Calculated properties

According to r2SCAN molecular dynamics, one impact of a neutral 25 eV Ne atom on Cu(111) without adsorbates (at normal incidence, aiming point 0.1 Å from the highest Cu atom, line of incidence 0.10 Å from surface Cu and 1.36 Å from Cu at a depth of 2.1 Å, substrate at 0 K) (remark: not checked against measurements; the pseudopotentials make the closest collision's repulsion too low; one trajectory, not a mean) has a number of unhealed bond breaks in the slab of 0.00. According to optB86b-vdW on r2SCAN geometries, interstitial sodium (Na_{i}) in MoSi2 [I4/mmm] (remark: not checked against measurements; may not be converged with the cell's size; it pushes an atom of Si off its site) has a heat of solution of Na from bulk sodium of 7.14 eV.